DFT results

cubic TiS₂ [Fd3̄m] by PET-OMAD-S (machine-learned potential) => enthalpy of formation -1.35 eV/atom [measured: TiS2 (hexagonal, P-3m1): formation enthalpy -407.1 kJ/mol (298 K)]